1. CoCu2Al4, (100) film, about 12 Å thick (on the ordered crystal's own axes), with Mg for the outermost Al: HSE06 E_vac − EF 3.59 eV